DFT results

Sr₃Mg₂Zn₇ (C2/m, No. 12) / SG4 (remark: doubtful: it includes the strain energy of another functional's geometry) / enthalpy of formation: -0.1 eV per atom
Y₂PtAl₆Ge₄ (R3̄m, No. 166), Zn(Ge) (7-fold site), substitution level 1/16 / PET-OMat-S (machine-learned potential) / energy of substitution: 0.7 eV